Calculated properties

Calculations on the a-Y₂Zn₂O₅/4H-SiC heterojunction with r²SCAN with hybrid band edges (remark: a learned potential made the glass; this method failed a lab check: barrier for electrons) yield a conduction band discontinuity (barrier for electrons) of -1.02 eV.
With r²SCAN+rVV10 with HSE06 band edges, we obtain for ML PdSe₂ in contact with Sb(011̄2) (remark: this method failed a lab check: a barrier's change between two contacts, against spectra) an electron Schottky barrier of 0.752 eV and a hole Schottky barrier of 1.49 eV.
With r²SCAN with HSE06 band edges, we obtain for a Be contact to BeTe(110) (remark: this method failed a lab check: a barrier's change between two contacts on one III–V crystal; this method failed a lab check: a barrier's change between two nitrides or other such compounds on Si or Ge) an electron Schottky barrier of 1.13 eV and a hole Schottky barrier of 1.28 eV.
With r²SCAN+rVV10 with HSE06 band edges, we obtain for P4/mmm TiAl(101) on Pbcn AlTaO4(010) (remark: this method failed a lab check: a barrier's change between two metals on one substrate) an electron Schottky barrier of 0.359 eV and a hole Schottky barrier of 4.62 eV.
Calculations on ML MoSSe (S side down) in contact with Sb(0001) with r²SCAN+rVV10 with HSE06 band edges (remark: this method failed a lab check: a barrier's change between two contacts, against spectra) yield an electron Schottky barrier of 0.166 eV and a hole Schottky barrier of 1.78 eV.
Calculations on Na(110) on top of LiF(001) (rock salt type) with r²SCAN+rVV10 with HSE06 band edges yield an electron Schottky barrier of 4.55 eV.
Calculations on Fm-3m Pt(110) on I41/amd HfSiO4(101), fit 2 with r²SCAN+rVV10 with HSE06 band edges (remark: this method failed a lab check: a barrier's change between two metals on one substrate) yield an electron Schottky barrier of 4.45 eV and a hole Schottky barrier of 2.84 eV.
With r²SCAN with HSE06 band edges, we obtain for Cr on InGaP2(001) (remark: this method failed a lab check: a barrier's change between two contacts on one III–V crystal; this method failed a lab check: a barrier's change between two nitrides or other such compounds on Si or Ge) an electron Schottky barrier of 0.733 eV and a hole Schottky barrier of 1.00 eV.
With r²SCAN+rVV10 with HSE06 band edges, we obtain for cubic TiN(100) deposited on cubic Cu₃VS₄(110) (remark: this method failed a lab check: a barrier's change between two metals on one substrate) an electron Schottky barrier of 0.557 eV and a hole Schottky barrier of 1.45 eV.
With r²SCAN with HSE06 band edges, we obtain for a NbSi₂ contact to CdS(101̄0) (remark: this method failed a lab check: a barrier's change between two contacts on one III–V crystal; this method failed a lab check: a barrier's change between two nitrides or other such compounds on Si or Ge) an electron Schottky barrier of 0.0714 eV and a hole Schottky barrier of 2.09 eV.
With r²SCAN+rVV10 with HSE06 band edges, we obtain for Fm-3m Ag(100) on Fm-3m RbH(100), fit 2 (remark: this method failed a lab check: a barrier's change between two metals on one substrate) an electron Schottky barrier of 0.749 eV and a hole Schottky barrier of 3.15 eV.
With r²SCAN+rVV10 with HSE06 band edges, we obtain for ML Sb₂Te₃ in contact with Fe(110) (remark: the sheet didn't stay whole; this method failed a lab check: a barrier's change between two contacts, against spectra) an electron Schottky barrier of -0.340 eV and a hole Schottky barrier of 1.07 eV.
With r²SCAN+rVV10 with HSE06 band edges, we obtain for P63/mmc Hf(0001) on P4mm BaTiO3(100) (remark: this method failed a lab check: a barrier's change between two metals on one substrate) an electron Schottky barrier of 0.0815 eV and a hole Schottky barrier of 3.20 eV.
Calculations on fluorite-type NiSi₂(111) deposited on monoclinic Y₂Si₂O₇(110) with r²SCAN+rVV10 with HSE06 band edges (remark: this method failed a lab check: a barrier's change between two metals on one substrate) yield an electron Schottky barrier of 2.29 eV and a hole Schottky barrier of 4.33 eV.
Calculations on CsCl-type TmTl(111) deposited on trigonal ThCu₂P₂(0001) with r²SCAN+rVV10 with HSE06 band edges (remark: this method failed a lab check: a barrier's change between two metals on one substrate; 4f levels left out) yield an electron Schottky barrier of -0.199 eV and a hole Schottky barrier of 0.548 eV.
Calculations on an YAs contact to GaAs(001) with r²SCAN with HSE06 band edges (remark: this method failed a lab check: a barrier's change between two contacts on one III–V crystal; this method failed a lab check: a barrier's change between two nitrides or other such compounds on Si or Ge) yield an electron Schottky barrier of 1.10 eV and a hole Schottky barrier of 0.123 eV.